Simulation summary

Si(110) with top-site H termination (one H per top Si atom) and 0.8 I per nm² substituted for H, 1.25 nm^2 surface supercell by r²SCAN+rVV10 (remark: this method missed its lab check on level shifts) -> highest occupied level of the slab's upper half (relative to vacuum) -4.99 eV, lowest unoccupied level of the slab's upper half (relative to vacuum) -3.76 eV
clean bixbyite Y₂O₃(111) with 1.5 O/nm² exchanged for S, 1.94 nm^2 surface supercell by r²SCAN+rVV10 -> highest occupied level of the slab's upper half (relative to vacuum) -5.67 eV, lowest unoccupied level of the slab's upper half (relative to vacuum) -2.83 eV
GaN(10-10), with one NH2 on each top Ga and one H on each top N, after adsorbing 8.1 HF per nm², 0.99 nm² cell by HSE06//r²SCAN+rVV10 -> highest occupied level of the slab's upper half (relative to vacuum) -5.11 eV, lowest unoccupied level of the slab's upper half (relative to vacuum) -1.29 eV
initially bare rutile SnO2(110), after replacing 0.8 O per nm² by S, 1.29 nm^2 surface supercell by r²SCAN+rVV10 (remark: sensitive to the slab's thickness) -> highest occupied level of the slab's upper half (relative to vacuum) -7.22 eV, lowest unoccupied level of the slab's upper half (relative to vacuum) -6.41 eV
a rearranged form of α-cristobalite SiO2(101) with NH2, after adsorbing 1.2 HCl per nm², 1.63 nm² cell by r²SCAN+rVV10 (remark: the surface is metastable, as it has a lower form) -> highest occupied level of the slab's upper half (relative to vacuum) -5.89 eV, lowest unoccupied level of the slab's upper half (relative to vacuum) -1.23 eV
tetragonal SrTiO₃(001) (SrO termination), clean at the outset, carrying 5.0 adsorbed HBr per nm², 1.21 nm^2 surface supercell by HSE06//r²SCAN+rVV10 (remark: a rebuilt layer, which a real surface needn't reach) -> highest occupied level of the slab's upper half (relative to vacuum) -7.14 eV, lowest unoccupied level of the slab's upper half (relative to vacuum) -3.90 eV
HCl-treated TiO₂ anatase (001) (bare before treatment, 3.1 HCl/nm² adsorbed), 1.28 nm^2 surface supercell by HSE06//r²SCAN+rVV10 (remark: a rebuilt layer, which a real surface needn't reach; the starting surface has a lower form) -> highest occupied level of the slab's upper half (relative to vacuum) -8.87 eV, lowest unoccupied level of the slab's upper half (relative to vacuum) -5.19 eV
hydroxylated α-Al2O3(1-102), with 4.1 terminal OH and 4.1 bridging OH per nm², 1.22 nm^2 surface supercell by HSE06//r²SCAN+rVV10 -> highest occupied level of the slab's upper half (relative to vacuum) -7.37 eV, lowest unoccupied level of the slab's upper half (relative to vacuum) -1.17 eV
Ge(111):H with one H on every top-layer Ge atom, after uptake of 4.8 HCl per nm², 1.25 nm^2 surface supercell by r²SCAN+rVV10 (remark: a rebuilt layer, which a real surface needn't reach; this method missed its lab check on level shifts) -> highest occupied level of the slab's upper half (relative to vacuum) -5.59 eV, lowest unoccupied level of the slab's upper half (relative to vacuum) -4.39 eV
reconstructed, initially bare β-Si₃N₄(0001) surface with 4.7 HF/nm² adsorbed, 1.50 nm^2 surface supercell by r²SCAN+rVV10 (remark: a rebuilt layer, which a real surface needn't reach) -> highest occupied level of the slab's upper half (relative to vacuum) -6.20 eV, lowest unoccupied level of the slab's upper half (relative to vacuum) -2.90 eV
pristine monoclinic WO₃(001) slab after swapping 2.8 O atoms per nm² for 2 Cl atoms each, 1.08 nm^2 surface supercell by HSE06//r²SCAN+rVV10 -> highest occupied level of the slab's upper half (relative to vacuum) -8.60 eV, lowest unoccupied level of the slab's upper half (relative to vacuum) -6.48 eV
4H-SiC(112̄0) dosed from the pristine state to 7.5 adsorbed HBr per nm², 1.07 nm^2 surface supercell by r²SCAN+rVV10 (remark: this method missed its lab check on level shifts) -> highest occupied level of the slab's upper half (relative to vacuum) -6.50 eV, lowest unoccupied level of the slab's upper half (relative to vacuum) -3.37 eV